DFT results

compound	space group	system	theory	theoretical E_g [eV]	lab value
Ir₂OsTi₂Ge₂	R3m, No. 160	-	r2SCAN	0.7	-
Li2Te2O5	P21	-	HSE06	3.2	-
PdMg₂O₄	Imma, No. 74	-	HSE06	2.5	-
Ga₂BaSe₄	Cccm, No. 66	-	HSE06	2.9	-
Mg₃Sr₃Te₂O₁₂	Ia3̄d, No. 230	-	HSE06	4.9	-
chalcopyrite GaLiTe₂	-	-	DD-r2SCANH with spin-orbit coupling	2.6	band gap 2.31 eV (chalcopyrite)
ScIn2GaN4	Pmn21	-	G0W0 with spin-orbit coupling	2.7	-
La₃Sr₂BaTe₆	P4̄m2, No. 115	-	r2SCAN+rVV10	0.0	-
CuNi₇Si₄	P6̄2m, No. 189	-	r2SCAN	0.0	-
GaCd₃S₄Cl	I4̄, No. 82	-	HSE06	2.3	-
MgIn10Se10S6	Pnnm	-	HSE06	0.9	-
Ag3SbS4	Pmn21	-	HSE06	1.3	-
ordered RuTe₀.₂₅Se₁.₇₅	Pm, No. 6	-	HSE06	1.3	-
Sn₂K₂O₃	I2₁3, No. 199	start: r²SCAN	GW (G0W0 from r2SCAN)	2.5	-
Y₄N₂Te₃	Pnnm, No. 58	-	r2SCANh	1.0	-
Zr₂O₉As₂	C2/m, No. 12	-	DD-r2SCANH with spin-orbit coupling	7.6	-